Calculated properties

fluorinated wurtzite ZnO(10-10), with 11.9 F per nm², etch step *ZnF + *O + HF(g) + H2O(g) → *ZnF-F + *O-H + H2O(g), where F is shared with Zn and Zn (HF splitting its H-F bond over ZnF and O, with H2O as the proton's relay), at a site with one Zn that starts bonded to O at 1.88, O at 1.93, O at 1.99 and F at 2.05 Å, 1.34 nm² cell by rev-vdW-DF2//r²SCAN+rVV10 (remark: not checked against measurements; no saddle was found; the barrier from the intact adsorbed state is unknown; the surface is metastable, as it has a lower form) -> largest forward energy span between any two states of the reaction profile, including desorption 0.92 eV
ZnF$_2$(101) surface, reaction Zn(hfac)2* → Zn vacancy + Zn(hfac)2(g) at a top Zn atom (originally bonded to 5 F), 1.32 nm² cell by RPBE//r²SCAN+rVV10 (remark: not checked against measurements; a state may be metastable; a structure isn't fully relaxed) -> desorption energy of the etching product -0.39 eV
clean GaSb(110), neutral O atom on Sb's site, 1.58 nm² cell by r²SCAN+rVV10 (remark: includes a rearrangement of the surface; the dopant has lost some of that site's bonds) -> Bader charge of the O atom in the second atomic layer -1.30 e, QTAIM charge of the O atom in the third atomic layer -1.29 e, q(O), Bader, 4th atomic layer -1.29 e, net atomic charge of O from Bader analysis, sixth layer -1.29 e
cubic La2O3 in Ia-3, interstitial Pd by DD-RSH-CAM (remark: a further charge may be stable; a lower state may be missing; a charge may not be stable; this method missed its lab check) -> minimum stable charge q$_{min}$ -4 e
structurally rearranged amorphous SiO$_2$ carrying free OH groups after adsorbing 5.5 HF molecules per square nanometer, 1.45 nm² cell by rev-vdW-DF2//r²SCAN+rVV10 (remark: a rebuilt layer, which a real surface needn't reach; one patch of a glass that a learned potential made) -> vacuum-level shift ΔE$_{vac}$ from the unmodified surface, with the slab-interior potential as reference 0.55 eV
anatase-phase TiO$_2$(001) slab, bare at the start, after O → 2 F replacement at 5.5 O sites per nm², reaction O(surface) + 2 HF(g) → 2 F(surface) + H2O(g), 1.28 nm² cell by RPA@PBEsol//r²SCAN+rVV10 (remark: not checked against measurements; the starting surface has a lower form) -> mean ΔE$_{rxn}$ from zero up to this coverage -1.62 eV
ferroelectric orthorhombic hafnium oxide, lanthanum-on-hafnium substitution next to a carbon-on-oxygen substitution, in its lowest form at each charge by hybrid DFT (HSE06) (remark: not checked against measurements) -> charge-state -1 relaxation volume, Fermi level pinned to the valence band edge 16.8 Å³, Ω$_{rel}$ for q = -1 with E$_F$ at the conduction-band minimum 15.4 Å³, formation energy shift per percent of tensile biaxial (001) strain, q = -1, at E$_F$ = E$_V$ -214 meV/%, strain coefficient of the formation energy for uniaxial stress along [100], tension positive, charge state q = -1, E$_F$ = VBM -98 meV/%
alpha-Al2O3 in R-3c, Zn on Al's site next to a vacancy of Al, charge -2, spin 1, about C1 symmetry, nucleus: Zn with 6 O at 1.93 to 2.20 Å, part of the defect, 3.75 Å from the atom with the most spin by hybrid DFT (HSE06) -> C$_Q$(⁶⁷Zn) 16.7 MHz, quadrupole asymmetry parameter 0.11, Voronoi spin population of the atom 0.021 electrons, s contribution to the site's PAW-sphere spin magnetisation -0.006 electrons, local p-channel spin population (PAW-sphere projection) -0.005 electrons, N$_d$↑ − N$_d$↓ in the atom's PAW sphere 0.031 electrons
first transition state in the aqueous cleavage of the Si-Sb bond of SiH2(OH)-SbH2 (a cluster model of antimony-doped silicon) by NH2O⁻, 3 further explicit waters, etchant at 1 mol/L, associative path; at this point: Si-O forms by ωB97M-V/SMD//B3LYP-D4 -> Si-Sb WBO (bond to leaving group) 0.94, IAO charge on the central Si atom 0.89 e, IAO charge q(Sb) of the leaving atom 0.12 e, bond order (Wiberg) of the nascent Si–O bond 0.16
the reaction CH3CH2I* → CH2CH2I* + H* on Rh(111) precovered with 1.9 acac per nm², 1.57 nm² cell, acac: acetylacetonate by rev-vdW-DF2 (remark: this method missed its lab check on clean surfaces' barriers) -> transition-state energy relative to the adsorbed reactant 0.90 eV
the gas-phase ligand exchange Co(CH2CHCH2)(CO)3 + SiCl4 → CoCl(CO)3 + SiCl3CH2CHCH2 by ωB97X-D3(BJ) -> R_Co–C (reacting bond in reactant 1) 1.99 Å, Mayer bond index for the Co-C bond that reacts in the first reactant 1.93, first reactant's Hirshfeld charge on cobalt -0.02 e, reacting Si-Cl bond distance in reactant 2 2.02 Å, Mayer bond order in reactant 2 of the Si–Cl bond involved in the reaction 1.25, Hirshfeld charge on Si in the second reactant 0.34 e
cubic dysprosium oxide, ruthenium interstitial by hybrid DFT (HSE06) (remark: a lower state may be missing; this method missed its lab check) -> highest stable charge state 4 e, minimum stable charge q$_{min}$ -2 e
shorted MIM structure with TiC(001) plates and a (001)-oriented P4mm PbZr$_{0.5}$Ti$_{0.5}$O$_3$ insulator, 17 cation planes thick, ending in (Zr,Ti)O2, ordered alloy, rock-salt TiC strained to fit the film, abrupt single-domain model by r²SCAN+rVV10 (remark: not checked against measurements; the electrode is strained by up to 7.7%; carriers spilled into the film in r2SCAN+rVV10, so barriers and fields reflect a pinned band edge, not the interface) -> P$_z$(film center)/P$_z$(bulk) 90 %
a shorted capacitor of polar (Pca21) Hf0.5Zr0.5O2 (001) between W(110) electrodes, 8 cation planes thick, ordered alloy, bcc W strained to fit the film, abrupt single-domain model, polarization counted from cubic fluorite, with 1/2 O added for each outermost cation at its top interface by TASK on r²SCAN+rVV10 geometries (remark: not checked against measurements; such voltages were far off in lab checks, mostly with the wrong sign) -> top-minus-bottom electron barrier asymmetry at D = 0, expressed as a voltage -0.20 V
TiAlN2 in I41/amd, Bi migration by the vacancy mechanism, an ordered alloy, on N's site, paired with a vacancy of N by optB86b-vdW on r²SCAN geometries (remark: not checked against measurements) -> impurity–vacancy binding energy (positive if attractive) 1.12 eV
Sc single atom + V_Se(top) in free-standing 1T-HfSe$_2$ monolayer, where it lands from below by r²SCAN+rVV10 (remark: the spin state depends on the k-mesh) -> Sc magnetic moment (Hirshfeld) 0.26 μ_B, total magnetisation 3 μ_B
Cl on O's site in amorphous InGaZnO4 (cooled at 3 K/ps), mean over sites by HISS + transition-state theory with r²SCAN prefactors (remark: a learned potential made the glass; not checked against measurements; a lower hop is often missed; one hop doesn't show how mobile it is) -> log₁₀(k/s⁻¹) for the lowest-barrier Cl hop to another site, q = +1, 100 °C -17.7, log₁₀(k/s⁻¹) for the lowest-barrier Cl hop to another site, q = +1, 250 °C -8.8, log₁₀(k/s⁻¹) for the lowest-barrier Cl hop to another site, q = +1, 400 °C -3.9
bare cubic TaN(100), distorted, etch step CH3F(g) → CH3 (on 1 Ta) + F (on 1 Ta) (CH3F breaking its C-F bond), 1.54 nm² cell by transition-state theory on r²SCAN+rVV10 (remark: not checked against measurements; its electronic state is in doubt; the ideal slab's distortion is peculiar to this cell) -> log10 of the pseudo-first-order rate constant in s⁻¹ per free site, from the gas at 1 Torr and 25 °C 3.8, log10 of the pseudo-first-order rate constant in s⁻¹ per free site, from the gas at 1 Torr and 250 °C 3.5, log10 of the pseudo-first-order rate constant in s⁻¹ per free site, from the gas at 1 Torr and 600 °C 3.6, log10 k (k in s⁻¹) at 25 °C, starting from the adsorbed state 6.1, log10 k (k in s⁻¹) at 250 °C, starting from the adsorbed state 9.2, log10 k (k in s⁻¹) at 600 °C, starting from the adsorbed state 11.0
interstitial O near the interface of amorphous HfO2 on amorphous In3GaZn2O8, 4.3 Å into the amorphous In3GaZn2O8 from interface 2, bonded to 1 In + 2 O at charge +2, bonded to 3 In + 1 Zn at charge -2 by hybrid DFT (HSE06) (remark: one site in one model; not converged with the cell's size; its depth differs with its charge; this method missed its lab check) -> spacing of the (q/q−1) and (q+1/q) charge transition levels, U_eff = ε(q/q−1) − ε(q+1/q), at q = +1 -0.79 eV
RuAl(110) (clean surface), O atom (bonded to C; O-C 1.15 Å; one of 2 alike) of intact adsorbed dicobalt hexacarbonyl tert-butylacetylene, coverage 1.00 per nm² by RPBE ΔSCF on r²SCAN+rVV10 geometries (remark: not checked against measurements; partly dissociated, with a bond stretched by over 18%; at best metastable, as a reacted form is lower; a charge-transfer final state, so the main line may lie higher) -> ΔE$_B$(O 1s) + Φ(adsorbate-free surface), relative to gaseous Co2(CO)6(HC≡CtBu), O bonded to C -2.58 eV
1T-HfS2 in P-3m1, Cd on Hf's site by hybrid DFT (HSE06) (remark: not converged with the cell's size; a charge may not be stable) -> E(0/-1) - E$_{VBM}$ 0.44 eV, E$_{CBM}$ - E(0/-1) 1.42 eV, E(-1/-2) - E$_{VBM}$ 0.52 eV, E$_{CBM}$ - E(-1/-2) 1.34 eV
reaction Al(CH3CH(CH2)CH3)3Cl* + NiCl* → Al(CH3CH(CH2)CH3)2Cl* + Ni(CH3CH(CH2)CH3)Cl* on Al-terminated NiAl(100) by optB88-vdW//rev-vdW-DF2 (remark: the same calculation in rev-vdW-DF2 missed its lab check) -> E$_{TS}$ − E$_{IS}$, with the reactants adsorbed separately as the initial state 0.79 eV
(11$\bar{2}$0) face of 4H-SiC, initially bare, after uptake of 14.9 Cl per square nanometre, removal of one surface atom as SiCl4(g), 1.07 nm² cell by HSE06//r²SCAN+rVV10 (remark: not checked against measurements; a rebuilt layer, which a real surface needn't reach; an upper bound) -> removal energy at the easiest site found, with any ligands taken from the surface -0.37 eV
In-Ga-O in the amorphous phase (In:Ga at. ratio 1:2), O atom (of a hydroxyl; neighbours Ga at 2.08 Å (which has 5 O), Ga at 2.13 Å (5 O), In at 2.20 Å (6 O); H at 1.000 Å; 1.0 Å from the defect) at interstitial H (charge +1; as a hydroxyl; nearest metals In at 2.5 Å, In at 2.5 Å, In at 2.7 Å, Ga at 2.7 Å and Ga at 2.7 Å) by r²SCAN ΔSCF (remark: a learned potential made the glass; without the cell's charged background, about 0.2 eV higher per unit of positive charge) -> O 1s chemical shift in binding energy, referenced to the average of all O sites in the defect-free film 0.99 eV